Simulation summary

ωB97X-D3(BJ) predicts that gaseous NbF4 has a dipole moment of 0.01 D.
LAK on r²SCAN geometries predicts that an O atom (bonded to 1 Ga and 2 Zn; 2.82 Å from the defect) at an O vacancy holding one H (charge +1; as H on metal; the missing O was bonded to 3 In and 1 Zn; nearest metals Zn at 1.9 Å, In at 2.0 Å, In at 2.4 Å, In at 2.4 Å and Ga at 3.5 Å) in InGaZnO₄ with an amorphous structure (remark: such values missed their lab check; a learned potential made the glass) has a quadrupole coupling C_Q of ¹⁷O of 5.20 MHz.
scalar-relativistic CCSD(T) predicts that a neutral Na atom interacting with a neutral Cs atom in vacuum (lowest state found, head-on (180° c.m. scattering), c.m. energies) (remark: not checked against measurements) has a distance of closest approach (at 1 eV) of 2.434 Å, a distance of closest approach (at 3 eV) of 2.102 Å, a distance of closest approach (at 10 eV) of 1.725 Å, a distance of closest approach (at 30 eV) of 1.378 Å, a distance of closest approach (at 100 eV) of 1.023 Å and a distance of closest approach (at 300 eV) of 0.773 Å.
r²SCAN-D4//ωB97X-D3(BJ) gives the formation of the loosely bound complex Au(C₂H₄)⁻ and a free Cl atom by DEA to AuCl(C₂H₄) in the gas phase (remark: not checked against measurements) a thermochemical threshold energy at 0 K of 2.91 eV.
harmonic transition-state theory on r²SCAN+rVV10//rev-vdW-DF2 predicts that CHC* → C2* + H* on the Ni/Si-terminated NiSi(010) surface (lattice parameters b < a < c) (remark: the same calculation in rev-vdW-DF2 missed its lab check on barriers; the surface itself rearranges) has a log10 of the forward rate constant in s⁻¹ (200 °C) of 4.2, a log10 of the forward rate constant in s⁻¹ (300 °C) of 5.9, a log10 of the forward rate constant in s⁻¹ (400 °C) of 7.0 and a log10 of the backward rate constant in s⁻¹ (300 °C, per site at unit coverages) of 6.2.
r²SCAN ΔSCF gives the O atom (of those within 4 Å) whose 1s level changes most at an O vacancy holding two H (charge 0) in amorphous multicomponent oxide with In, Ga and Zn cations in a mole ratio of 4:2:3 (remark: not checked against measurements; a learned potential made the glass) a core-level O 1s binding-energy shift (relative to its element's mean in the defect-free film, mean over 5 sites) of -0.44 eV, a core-level O 1s binding-energy shift (relative to its element's mean in the defect-free film, lowest of 5 sites) of -0.73 eV, a core-level O 1s binding-energy shift (relative to its element's mean in the defect-free film, highest of 5 sites) of 0.05 eV and a scatter (1σ) of the core-level O 1s binding-energy shift (over 5 sites) of 0.34 eV.
rev-vdW-DF2 gives CCHCHCO* on Ni(111) a net Bader charge on the adsorbate of -0.84 e, a work function change on adsorption (one adsorbate per 0.85 nm²) of -0.54 eV and a highest harmonic wavenumber of the adsorbate of 3057 cm-1.
RPBE predicts that interstitial C in Nb (Im-3m) (in the lowest form on its migration path) (remark: the same calculation in PBEsol missed its lab check) has a lowest principal value of the elastic dipole (positive if it expands the crystal) of 6.8 eV, a middle principal value of the elastic dipole (positive if it expands the crystal) of 6.8 eV and a highest principal value of the elastic dipole (positive if it expands the crystal) of 14.1 eV.
r²SCAN+rVV10 predicts that a Pca2_1 Hf₀.₅Zr₀.₅O₂ (001) slab in vacuum (12 cation layers) (bulk Ps along c, interleaved Hf and Zr atomic layers, nothing adsorbed, faces named from the direction of Ps as cut) (remark: not checked against measurements; the film left that phase as it relaxed, and what it became depends on the search) has a mean cation Bader charge in cation layer 1 (counted from the polarization's positive face) of 2.59 e, a mean cation Bader charge in cation layer 2 (counted from the polarization's positive face) of 2.64 e, a mean cation Bader charge in cation layer 3 (counted from the polarization's positive face) of 2.66 e, a mean cation Bader charge in cation layer 4 (counted from the polarization's positive face) of 2.66 e, a mean cation Bader charge in cation layer 5 (counted from the polarization's positive face) of 2.66 e and a mean cation Bader charge in cation layer 6 (counted from the polarization's positive face) of 2.67 e.
RPBE on rescaled rev-vdW-DF2 geometries predicts that Cu in place of one Si atom 0.6 Å below the Si-terminated hexagonal MoSi2(10-11) surface (remark: the same calculation in rev-vdW-DF2 missed its lab check on pure metals) has a substitution energy (Cu taken from solid Cu, Si returned to solid Si) of 0.80 eV and a segregation energy (from the like site 4.5 Å deep, negative if this site is favored) of -0.33 eV.
LAK + Boltzmann transport with a constant relaxation time gives MgPd₂ (Pnma) (r2SCAN-relaxed structure, b < a < c) (remark: the same calculation in r2SCAN missed its lab check on Hall coefficients for a constant mean free path; so anisotropic that a polycrystal's value can lie far from the mean) an ordinary weak-field Hall coefficient at 295 K (negative if electron-like) (field along a) of -4.40 ×10⁻¹⁰ m³/C, an ordinary weak-field Hall coefficient at 295 K (negative if electron-like) (field along b) of -2.99 ×10⁻¹⁰ m³/C, an ordinary weak-field Hall coefficient at 295 K (negative if electron-like) (field along c) of -2.48 ×10⁻¹⁰ m³/C and an ordinary weak-field Hall coefficient at 295 K (negative if electron-like) (averaged over directions) of -3.29 ×10⁻¹⁰ m³/C.
B2GP-PLYP-D3(BJ)//ωB97X-D3(BJ) gives the gas-phase dissociative ionization e⁻ + Hf(NMe2)3(OH) → Hf(NMe2)3⁺ + OH + 2 e⁻ (remark: not checked against measurements) a thermochemical threshold energy at 0 K of 10.99 eV.